{"compound": "Nb10C7", "space_group": "C2/m", "system": "neutral v_C", "method": "r2SCAN", "M_tot(with vacancy) − M_tot(pristine) [μB]": 0.00}
{"compound": "Ni4Hf3Sb4", "space_group": "I-42m", "system": "neutral v_Ni", "method": "r2SCAN", "M_tot(with vacancy) − M_tot(pristine) [μB]": 0.00}
{"compound": "Mn8Sb15O33As", "space_group": "Pm", "system": "neutral v_O", "method": "r2SCAN+U", "M_tot(with vacancy) − M_tot(pristine) [μB]": 0.00}
{"compound": "InGeAsO6", "space_group": "P312", "system": "neutral v_O", "method": "HSE06", "M_tot(with vacancy) − M_tot(pristine) [μB]": 0.00}
{"compound": "Hf3N4", "space_group": "C2/m", "system": "neutral N vacancy", "method": "r2SCAN", "M_tot(with vacancy) − M_tot(pristine) [μB]": 0.00}
{"compound": "GaIr2", "space_group": "Pmma", "system": "neutral v_Ir", "method": "r2SCAN", "M_tot(with vacancy) − M_tot(pristine) [μB]": 0.00}
{"compound": "Nd2GeS", "space_group": "C2/c", "system": "neutral v_S", "method": "r2SCAN+rVV10", "remark": "4f moments left out", "M_tot(with vacancy) − M_tot(pristine) [μB]": 0.00}
{"compound": "Ga2Ge2AsTe", "space_group": "R3m", "system": "neutral v_Ge", "method": "r2SCAN+rVV10", "M_tot(with vacancy) − M_tot(pristine) [μB]": 0.00}
{"compound": "TmHfN2", "space_group": "I41/amd", "system": "neutral N vacancy", "method": "r2SCAN", "remark": "4f moments left out", "M_tot(with vacancy) − M_tot(pristine) [μB]": 0.00}
{"compound": "Mo3Ba4S7", "space_group": "Fm-3m", "system": "neutral v_S", "method": "r2SCAN", "M_tot(with vacancy) − M_tot(pristine) [μB]": 0.00}
{"compound": "CaNiFeO(PO4)2", "space_group": "Pnma", "system": "neutral Ni vacancy", "method": "r2SCAN+U", "M_tot(with vacancy) − M_tot(pristine) [μB]": 2}
{"compound": "Al6Cu7Rh", "space_group": "R3m", "system": "neutral v_Cu", "method": "r2SCAN", "M_tot(with vacancy) − M_tot(pristine) [μB]": 0.00}
{"compound": "BeCN2", "space_group": "I-4m2", "system": "neutral Be vacancy", "method": "r2SCAN", "M_tot(with vacancy) − M_tot(pristine) [μB]": 2}
{"compound": "Ti13Ca14H2O39", "space_group": "Pm", "system": "neutral v_Ti", "method": "r2SCAN", "M_tot(with vacancy) − M_tot(pristine) [μB]": 0.00}
{"compound": "TaHf3N2", "space_group": "Cmcm", "system": "neutral v_N", "method": "r2SCAN", "M_tot(with vacancy) − M_tot(pristine) [μB]": 0.00}
{"compound": "Zn2O2H2", "space_group": "Pmn2_1", "system": "neutral v_Zn", "method": "r2SCANh", "M_tot(with vacancy) − M_tot(pristine) [μB]": 0.00}
{"compound": "Hf3PdPtAuAl2Sb", "space_group": "P3m1", "system": "neutral Pt vacancy", "method": "r2SCAN", "M_tot(with vacancy) − M_tot(pristine) [μB]": 0.00}
{"compound": "InAs2O6", "space_group": "P6_3", "system": "neutral v_O", "method": "HSE06", "M_tot(with vacancy) − M_tot(pristine) [μB]": 0.00}
{"compound": "K12Cd5BeTe11", "space_group": "P1", "system": "neutral Cd vacancy", "method": "r2SCAN+rVV10", "M_tot(with vacancy) − M_tot(pristine) [μB]": 0.00}
{"compound": "HgRaTe2", "space_group": "I4/mcm", "system": "neutral v_Hg", "method": "r2SCAN+rVV10", "M_tot(with vacancy) − M_tot(pristine) [μB]": 1.78}
{"compound": "Ba4Pt3Si20", "space_group": "Pm-3n", "system": "neutral Ba vacancy", "method": "r2SCAN", "M_tot(with vacancy) − M_tot(pristine) [μB]": 0.00}
{"compound": "BaSb2Te4", "space_group": "R-3m", "system": "neutral v_Sb", "method": "r2SCAN+rVV10", "M_tot(with vacancy) − M_tot(pristine) [μB]": 0.00}
{"compound": "Pt5ZrSi", "space_group": "P4/mmm", "system": "neutral v_Pt", "method": "r2SCAN", "M_tot(with vacancy) − M_tot(pristine) [μB]": 0.00}
{"compound": "LiY2AgTe4", "space_group": "P2/m", "system": "neutral Te vacancy", "method": "r2SCAN+rVV10", "M_tot(with vacancy) − M_tot(pristine) [μB]": 0.00}
{"compound": "Mg13Ti3O14", "space_group": "Pm-3m", "system": "neutral Ti vacancy", "method": "r2SCAN", "M_tot(with vacancy) − M_tot(pristine) [μB]": 2}
{"compound": "Ti4Cu3LaO12", "space_group": "Im-3", "system": "neutral v_O", "method": "r2SCAN", "M_tot(with vacancy) − M_tot(pristine) [μB]": -2}
{"compound": "Nb6YKCl18", "space_group": "R3", "system": "neutral v_Nb", "method": "r2SCAN+rVV10", "M_tot(with vacancy) − M_tot(pristine) [μB]": 1}
{"compound": "Hf2KN3", "space_group": "P6_3/mmc", "system": "neutral v_N", "method": "r2SCAN", "M_tot(with vacancy) − M_tot(pristine) [μB]": 0.95}
{"compound": "A15 PtNb3", "system": "neutral v_Nb", "method": "r2SCAN", "M_tot(with vacancy) − M_tot(pristine) [μB]": 0.00}
{"compound": "ZrPdO4", "space_group": "P2/c", "system": "neutral v_O", "method": "r2SCAN", "M_tot(with vacancy) − M_tot(pristine) [μB]": 0.00}
{"compound": "Zr7Li8N12", "space_group": "C2/m", "system": "neutral v_N", "method": "r2SCAN", "M_tot(with vacancy) − M_tot(pristine) [μB]": 0.00}
{"compound": "SrY2Te4", "space_group": "I-42d", "system": "neutral Y vacancy", "method": "r2SCAN+rVV10", "M_tot(with vacancy) − M_tot(pristine) [μB]": 1}